| compound | system | method | remark | common logarithm of the net per-site reaction rate in s⁻¹ at 150 °C, competition from other reactions ignored | common logarithm of the net per-site reaction rate in s⁻¹ at 250 °C, competition from other reactions ignored | common logarithm of the net per-site reaction rate in s⁻¹ at 350 °C, competition from other reactions ignored |
|---|---|---|---|---|---|---|
| amorphous SiO2 surface bearing 4.1 OH groups per nm² | reaction O-H* + RuO4 → O-RuO3(OH)* at a full inhibitor layer of butanoic acid (bound by nPrCOOH + OH* → C4H7O2* + H2O; 3.4 per nm²), 1.45 nm² cell, gas at 10 Pa | transition-state theory on optB88-vdW//r2SCAN+rVV10 | not checked against measurements; an unconfirmed saddle; one patch of a glass that a learned potential made; the product can fall back, so it assumes a further step that takes 1 s; the slab has a lower form; with estimated vibrations | -27.5 | -24.6 | -22.6 |